hexagonal Al7 Ru5 Zr6 (P6_3/mcm) / r2SCAN meta-GGA / spectral width of the hyperbolic regime 0.00 eV / mean imaginary part of the interband dielectric function from 800 to 2500 nm 45
hexagonal Ni5 Sc1 (P6/mmm) / r2SCAN meta-GGA / spectral width of the hyperbolic regime 0.00 eV / mean imaginary part of the interband dielectric function from 800 to 2500 nm 49
tetragonal Ag1 Au4 Sr2 Zn3 (P-4m2) / r2SCAN meta-GGA / spectral width of the hyperbolic regime 0.00 eV / mean imaginary part of the interband dielectric function from 800 to 2500 nm 36
Mg2Pd4GaSn (R-3m) / r2SCAN meta-GGA / spectral width of the hyperbolic regime 0.00 eV / mean imaginary part of the interband dielectric function from 800 to 2500 nm 28
Rh5Pt (P4/mmm) / r2SCAN meta-GGA / spectral width of the hyperbolic regime 0.00 eV / mean imaginary part of the interband dielectric function from 800 to 2500 nm 64
hexagonal Ir2 Mg3 Ru1 Sn3 (P-62m) / r2SCAN meta-GGA / spectral width of the hyperbolic regime 0.00 eV / mean imaginary part of the interband dielectric function from 800 to 2500 nm 28
orthorhombic Cu1 Ge4 Y2 (Amm2) / r2SCAN meta-GGA / spectral width of the hyperbolic regime 0.00 eV / mean imaginary part of the interband dielectric function from 800 to 2500 nm 33
tetragonal Hf1 Ni1 Ti4 (P4/mmm) / r2SCAN meta-GGA / spectral width of the hyperbolic regime 0.00 eV / mean imaginary part of the interband dielectric function from 800 to 2500 nm 51